First-principles data

LAK on r²SCAN geometries gives an O atom (bonded to 1 In, 1 Ga and 1 Zn at 1.81 to 2.09 Å) in amorphous InGaZnO4 generated with a cooling rate of 3 K/ps (non-defective cell, melt-quench realization 3) (remark: such values missed their lab check; a learned potential made the glass) a quadrupole coupling C_Q of ¹⁷O of 4.60 MHz.
HSE06 on r²SCAN geometries gives an O atom (bonded to 3 In at 2.00 to 2.11 Å) in amorphous multicomponent oxide with In, Ga and Zn cations in a mole ratio of 4:1:1 (non-defective cell, melt-quench realization 2) (remark: such values missed their lab check; a learned potential made the glass) a quadrupole coupling C_Q of ¹⁷O of 5.51 MHz.
LAK on r²SCAN geometries predicts that an O atom (bonded to 1 In, 1 Ga and 2 Zn at 1.93 to 2.11 Å) in amorphous multicomponent oxide with In, Ga and Zn cations in a mole ratio of 2:1:2 (non-defective cell, melt-quench realization 3) (remark: such values missed their lab check; a learned potential made the glass) has a quadrupole coupling C_Q of ¹⁷O of 2.06 MHz.
HSE06 on r²SCAN geometries gives an O atom (bonded to 2 In, 1 Ga and 1 Zn; 3.04 Å from the defect) at an O vacancy holding two H (charge +2; as one H on metal and a hydroxyl; the missing O was bonded to 2 In and 1 Ga; nearest metals In at 2.1 Å, In at 2.4 Å, Ga at 2.4 Å, Ga at 3.2 Å and Zn at 3.5 Å) in amorphous multicomponent oxide with In, Ga and Zn cations in a mole ratio of 3:1:2 (remark: such values missed their lab check; a learned potential made the glass) a quadrupole coupling C_Q of ¹⁷O of -1.98 MHz.
DFT (r2SCAN) gives an O atom (bonded to 2 In and 1 Ga; 2.78 Å from the defect) at interstitial H (charge +1; as a hydroxyl; nearest metals Ga at 2.3 Å, Zn at 2.5 Å, In at 2.7 Å, Ga at 2.7 Å and Zn at 2.8 Å) in amorphous In-Ga-Zn oxide (In:Ga:Zn = 2:1:1) (remark: such values missed their lab check; a learned potential made the glass) a quadrupole coupling C_Q of ¹⁷O of 5.37 MHz and a field-gradient asymmetry η of 0.38.
LAK on r²SCAN geometries predicts that an O atom (bonded to 2 In and 1 Zn; to 3 In and 1 Zn without the defect; 3.18 Å from the defect) at interstitial H (charge -1; as H on metal; nearest metals Ga at 1.6 Å, Zn at 2.1 Å, Zn at 3.0 Å, In at 3.2 Å and Zn at 3.3 Å) in amorphous In-Ga-Zn oxide (In:Ga:Zn = 1:1:2) (remark: such values missed their lab check; a learned potential made the glass; usually not the lowest form at this charge; includes a lasting rearrangement of the glass) has a quadrupole coupling C_Q of ¹⁷O of 3.49 MHz.
HSE06 on r²SCAN geometries gives an O atom (bonded to 1 In and 3 Zn; 2.81 Å from the defect) at an O vacancy (charge +2; the missing O was bonded to 4 Zn; nearest metals Zn at 2.4 Å, Zn at 2.5 Å, Zn at 2.5 Å, Zn at 2.6 Å and Zn at 2.8 Å) in amorphous In-Zn oxide (In:Zn = 1:3) (remark: such values missed their lab check; a learned potential made the glass; the sign means little, as η is near 1) a quadrupole coupling C_Q of ¹⁷O of 1.60 MHz.
LAK on r²SCAN geometries predicts that an O atom (bonded to 1 In and 2 Zn at 1.89 to 2.05 Å) in amorphous multicomponent oxide with In, Ga and Zn cations in a mole ratio of 1:3:6 (non-defective cell, melt-quench realization 4) (remark: such values missed their lab check; a learned potential made the glass; the sign means little, as η is near 1) has a quadrupole coupling C_Q of ¹⁷O of -3.37 MHz.